DFT results

Compound, Symmetry, Method, Mean atomic volume [A^3/atom]
LaAuZn2, "Cmcm, orthorhombic", PBEsol, 19.9
Na8Mo2N4SO3, P1, HSE06, 16.3
In2Ga4Te3Se3, "Cm, monoclinic", rev-vdW-DF2, 29.3
Co4CuAg5Al4, "P-1, triclinic", PBEsol, 13.6
TiAu2Al, Fm-3m, MACE-MPA-0 (machine-learned potential), 16.8
K2Ag2TiS4, "P1, triclinic", r2SCAN, 25.3
YSc4N5, I4/m, PET-MAD-S 1.6+D3(BJ) (machine-learned potential), 11.8
RhCoPt2, "R-3m, rhombohedral", PBEsol, 13.7